PET-MAD-S 1.6 (machine-learned potential) run on Mg3LaRh8 (Cm), neutral Rh vacancy (site 2 of 4), 36-atom cell, from the pure elements finished: formation energy = 1.42 eV
SCAN run on gamma-Ge4O9Pb, neutral hydrogen interstitial, 28-atom cell, from the pure elements (remark: doubtful: it includes the strain energy of another functional's geometry) finished: formation energy = 1.63 eV
r²SCAN+rVV10 run on Cl6Na2SnSr (R3), neutral strontium-on-sodium antisite defect (site 1 of 2), 30-atom cell, from the pure elements (remark: doubtful: it includes the strain energy of another functional's geometry) finished: formation energy = -1.01 eV
r²SCAN+D3(BJ) run on MgCu5Ga2 (P4/mmm), neutral Cu-on-Ga antisite (8-fold site), 32-atom cell, from the pure elements (remark: doubtful: it includes the strain energy of another functional's geometry) finished: formation energy = 0.62 eV
DFT (r2SCAN) run on Al4CaMg8 (C2/m), neutral aluminum-on-magnesium antisite defect (14-fold site), 26-atom cell, from the pure elements finished: formation energy = 0.21 eV
DFT-PBEsol run on AgCo4Ni3 (P2/m), neutral silver vacancy defect, 32-atom cell, from the pure elements finished: formation energy = 0.27 eV
DFT-PBEsol run on GeNa2O3 (Cm), neutral sodium vacancy defect, 36-atom cell, from the pure elements (remark: doubtful: it relaxed to a cell whose proportions differ from the given one's by over 8%) finished: formation energy = 4.49 eV
rMS-RPBEl run on Al4LaPd2Ru (R-3m), neutral aluminum-on-lanthanum antisite defect, 32-atom cell, from the pure elements (remark: doubtful: it includes the strain energy of another functional's geometry) finished: formation energy = 3.03 eV
PET-OMat-S (machine-learned potential) run on Ni6PdW (P4/mmm), neutral nickel vacancy defect (next to 8 Ni and 4 Pd), 32-atom cell, from the pure elements finished: formation energy = 1.41 eV
hybrid DFT (HSE06) run on Ga3La2Pt4Si (P-4m2), neutral platinum-on-gallium antisite defect (5-fold site), 30-atom cell, from the pure elements (remark: doubtful: it includes the strain energy of another functional's geometry) finished: formation energy = 1.11 eV
DFT (r2SCAN) run on Sr2Pt4Si3 (C2), neutral Si-on-Pt antisite (3-fold site), 36-atom cell, from the pure elements finished: formation energy = 1.40 eV
DFT (r2SCAN) run on Ga3InLa2Ni4 (P-4m2), neutral lanthanum-on-gallium antisite defect (4-fold site), 30-atom cell, from the pure elements finished: formation energy = 1.13 eV
hybrid DFT (HSE06) run on L21 GaNi2Sc, neutral scandium vacancy defect, 32-atom cell, from the pure elements (remark: doubtful: it includes the strain energy of another functional's geometry) finished: formation energy = 3.36 eV
SOGGA run on Au2PtY (I-4m2), neutral platinum vacancy defect, 36-atom cell, from the pure elements (remark: doubtful: it includes the strain energy of another functional's geometry) finished: formation energy = 1.60 eV
MS-B86bl run on PS2Y3 (P-3m1), neutral sulfur-on-phosphorus antisite defect, 24-atom cell, from the pure elements (remark: doubtful: it includes the strain energy of another functional's geometry) finished: formation energy = -0.45 eV
PET-OMat-S (machine-learned potential) run on OsTlCl6 (R-3m), neutral Cl-on-Os antisite, 32-atom cell, from the pure elements (remark: doubtful: it relaxed to a cell whose proportions differ from the given one's by over 8%) finished: formation energy = 5.51 eV
DFT (r2SCAN) run on Cu4S3Tl (P4/mmm), neutral sulfur vacancy defect (8-fold site), 32-atom cell, from the pure elements finished: formation energy = 2.32 eV
DFT-PBEsol run on Ba2LaNbO6 (I4/m), neutral lanthanum vacancy defect, 40-atom cell, from the pure elements finished: formation energy = 11.77 eV
optB88-vdW run on Hf3ScZr2 (P-62m), neutral zirconium vacancy defect, 48-atom cell, from the pure elements (remark: doubtful: it includes the strain energy of another functional's geometry) finished: formation energy = 2.43 eV
DFT (r2SCAN) run on LiAgAl2Se4 (I-4), neutral Ag-on-Al antisite (site 1 of 2), 32-atom cell, from the pure elements finished: formation energy = 4.03 eV
DFT-PBEsol run on Sb2Sc3Zr (P-4m2), neutral antimony-on-scandium antisite defect (5-fold site), 24-atom cell, from the pure elements finished: formation energy = 2.46 eV
hybrid DFT (HSE06) run on LaNiP2V (I-4m2), neutral lanthanum vacancy defect, 25-atom cell, from the pure elements (remark: doubtful: it includes the strain energy of another functional's geometry) finished: formation energy = 3.95 eV
BEEF-vdW run on GaRu3Ti2 (P4/mmm), neutral titanium vacancy defect, 24-atom cell, from the pure elements (remark: doubtful: it includes the strain energy of another functional's geometry) finished: formation energy = 4.54 eV
DFT-PBEsol run on As3Ga5N2 (C2), neutral nitrogen vacancy defect, 30-atom cell, from the pure elements finished: formation energy = 1.97 eV